DFT results

compound	symmetry	case	method	result
BaCo$_{2}$(PO$_{4}$)$_{2}$	R-3	calculated at 300 K	r2SCAN+U	phonon thermal conductivity 3.9 W m-1 K-1; lattice thermal conductivity κ$_{pure}$ of isotopically pure material 3.9 W m-1 K-1; κ$_{L}$ at 100 nm grain size 3.0 W m-1 K-1; lattice heat diffusivity 1.7 mm²/s; volumetric heat capacity at constant volume 2.34 MJ/(m³ K); heat-capacity-weighted phonon–phonon linewidth in per cent of frequency 2.1
thallium erbium selenide TlErSe$_{2}$	R-3m	calculated at 300 K	r2SCAN+rVV10	lattice contribution to the thermal conductivity parallel to a 1.8 W m-1 K-1; b-axis lattice thermal conductivity 1.8 W m-1 K-1; phonon thermal conductivity parallel to c 1.3 W m-1 K-1
MnOF	C2/m	calculated at 600 K	r2SCAN+U	phonon thermal conductivity 7.3 W m-1 K-1; lattice thermal conductivity κ$_{pure}$ of isotopically pure material 7.3 W m-1 K-1; κ$_{L}$ at 100 nm grain size 6.0 W m-1 K-1; lattice heat diffusivity 2.1 mm²/s; volumetric heat capacity at constant volume 3.47 MJ/(m³ K); heat-capacity-weighted phonon–phonon linewidth in per cent of frequency 4.1
Si$_{2}$Se	Cmcm	calculated at 600 K	r2SCAN+rVV10	phonon thermal conductivity 9.2 W m-1 K-1; lattice thermal conductivity κ$_{pure}$ of isotopically pure material 9.4 W m-1 K-1; κ$_{L}$ at 100 nm grain size 6.5 W m-1 K-1; lattice heat diffusivity 5.3 mm²/s; volumetric heat capacity at constant volume 1.73 MJ/(m³ K); heat-capacity-weighted phonon–phonon linewidth in per cent of frequency 1.5
zinc scandium chromium oxide ZnScCrO$_{4}$	Imma	calculated at 600 K	r2SCAN+U	lattice contribution to the thermal conductivity parallel to a 11 W m-1 K-1; b-axis lattice thermal conductivity 10 W m-1 K-1; phonon thermal conductivity parallel to c 10 W m-1 K-1
barium calcium telluride Ba$_{2}$CaTe$_{3}$	P-3m1	calculated at 600 K	r2SCAN+rVV10	lattice contribution to the thermal conductivity parallel to a 1.8 W m-1 K-1; b-axis lattice thermal conductivity 1.8 W m-1 K-1; phonon thermal conductivity parallel to c 2.0 W m-1 K-1
Li14P2O3N6	P-3	at 600 K	DFT (r2SCAN)	phonon thermal conductivity 3.9 W m-1 K-1; lattice thermal conductivity κ$_{pure}$ of isotopically pure material 4.0 W m-1 K-1; κ$_{L}$ at 100 nm grain size 3.6 W m-1 K-1; lattice heat diffusivity 0.94 mm²/s; volumetric heat capacity at constant volume 4.19 MJ/(m³ K); heat-capacity-weighted phonon–phonon linewidth in per cent of frequency 5.1
LaGaOS$_{2}$	Pca2$_{1}$	calculated at 300 K	DFT (r2SCAN)	lattice contribution to the thermal conductivity parallel to a 5.5 W m-1 K-1; b-axis lattice thermal conductivity 2.9 W m-1 K-1; phonon thermal conductivity parallel to c 6.8 W m-1 K-1
Ag$_{2}$NiGeS$_{4}$	P1	calculated at 300 K	DFT (r2SCAN)	phonon thermal conductivity 0.67 W m-1 K-1; lattice thermal conductivity κ$_{pure}$ of isotopically pure material 0.67 W m-1 K-1; κ$_{L}$ at 100 nm grain size 0.58 W m-1 K-1; lattice heat diffusivity 0.37 mm²/s; volumetric heat capacity at constant volume 1.82 MJ/(m³ K); heat-capacity-weighted phonon–phonon linewidth in per cent of frequency 5.4
MgZn7Se8	F-43m	at 600 K	DFT (r2SCAN)	phonon thermal conductivity 5.8 W m-1 K-1; lattice thermal conductivity κ$_{pure}$ of isotopically pure material 5.9 W m-1 K-1; κ$_{L}$ at 100 nm grain size 3.5 W m-1 K-1; lattice heat diffusivity 3.3 mm²/s; volumetric heat capacity at constant volume 1.76 MJ/(m³ K); heat-capacity-weighted phonon–phonon linewidth in per cent of frequency 2.6
ordered Sc$_{0.5}$Al$_{0.5}$N	Pmc2$_{1}$	calculated at 300 K	DFT (r2SCAN)	phonon thermal conductivity 55 W m-1 K-1; lattice thermal conductivity κ$_{pure}$ of isotopically pure material 55 W m-1 K-1; κ$_{L}$ at 100 nm grain size 29 W m-1 K-1; lattice heat diffusivity 24 mm²/s; volumetric heat capacity at constant volume 2.32 MJ/(m³ K); heat-capacity-weighted phonon–phonon linewidth in per cent of frequency 0.52
layered LiCrO$_{2}$	-	calculated at 600 K	r2SCAN+U	phonon thermal conductivity 6.4 W m-1 K-1; lattice thermal conductivity κ$_{pure}$ of isotopically pure material 6.4 W m-1 K-1; κ$_{L}$ at 100 nm grain size 5.8 W m-1 K-1; lattice heat diffusivity 1.5 mm²/s; volumetric heat capacity at constant volume 4.37 MJ/(m³ K); heat-capacity-weighted phonon–phonon linewidth in per cent of frequency 6.8